DFT results

According to DFT (r2SCAN), SrHf20Se12 (P2/m) has an energy of formation of -1.02 eV/atom.
At the hybrid DFT (HSE06) level, ordered LiIn1.5Ga0.5AsTeSe (#115) shows a computed band gap of 0.88 eV.
At the r2SCAN+rVV10 level, the (011) surface of CdSiAsP (I212121) shows a surface energy of 0.91 J/m2.
According to r2SCAN+rVV10, the (0001) surface of Zn2Mg9As4Te5 (#166) has a surface energy of 0.72 J/m2.
At the DFT (r2SCAN) level, the (10-1) surface of WNb35N18 (#8) shows a surface energy of 2.87 J/m2.
At the a search for other structures (r2SCAN+rVV10, from learned potentials' guesses) level, Ga2RhK (#129) shows a height above the crystal of the lowest other structure that a search finds of -97 meV per atom.
At the DFT (r2SCAN) level, the (01-12) surface of ordered Ge0.125Si0.875 (#166) shows a surface energy of 1.35 J/m2.
At the DFT (PBEsol) level, the (331) surface of fluorite-type cobalt disilicide (#225) (spin polarisation off) shows a surface energy of 1.93 J/m2.
According to DFT (r2SCAN), RbZr3CoP2S2 (R-3m) has a density of 5.15 g/cm³, an energy above competing phases of -5 meV/atom, a cohesive energy of 5.43 eV/atom and a states at Fermi level of 0.20 per eV per atom.
According to hybrid DFT (HSE06), RbYO2 (R-3m) has a computed band gap of 5.16 eV.
At the hybrid DFT (HSE06) level, trirutile nickel tantalate shows a net moment of 0.00 μB/atom.
According to DFT (r2SCAN), the (131) surface of Hf3GaGd2N3 (#63) has a surface energy of 1.71 J/m2.
According to DFT (r2SCAN), the neutral nitrogen vacancy in Mo5Ti25N29 (#75) (N-rich) has a defect formation energy of 1.61 eV.
According to r2SCAN+rVV10, Na5Bi4S9 (I4/mmm) has a volume of 22.9 Å³/atom.
At the r2SCAN+rVV10 level, the (010) surface of uranyl sulphate (#14) shows a surface energy of 0.48 J/m2.
At the DFT (r2SCAN) level, ordered Zr0.5Ti0.5NiGe (#115) shows an energy of formation of -0.78 eV/atom.